Q: What does HSE06 give for a neutral tin-on-silicon antisite defect (site 2 of 9) in monoclinic ordered Sn0.4375Si0.5625 (space group Cm, No. 8) (48-atom supercell)?
A: The calculated E_gap (HOMO-LUMO) is 0.000 eV.

Task: estimate the OFR2 result for Mn substituting for Zn in ZnTe (space group F-43m) (1 in 16) (remark: doubtful: it includes the strain energy of another functional's geometry).
Answer: energy of substitution 0.57 eV